Cl on O's site in amorphous Ga-Zn oxide (Ga:Zn = 1:1), mean over sites; DFT (r2SCAN) (remark: a learned potential made the glass; not checked against measurements); reaction energy for filling the oxygen vacancy with ½Cl2 (charge state 0 → +1, Fermi level at the CBM, negative if favorable) -2.04 eV; reaction energy for filling the oxygen vacancy with ½Cl2 (charge state +2 → +1, Fermi level at the CBM, negative if favorable) -2.78 eV
chlorine substituting for oxygen in amorphous gallium zinc oxide with Ga:Zn = 1:2, mean over sites; DFT (r2SCAN) (remark: a learned potential made the glass; not checked against measurements); reaction energy for filling the oxygen vacancy with ½Cl2 (charge state 0 → +1, Fermi level at the CBM, negative if favorable) -2.20 eV; reaction energy for filling the oxygen vacancy with ½Cl2 (charge state +2 → +1, Fermi level at the CBM, negative if favorable) -2.53 eV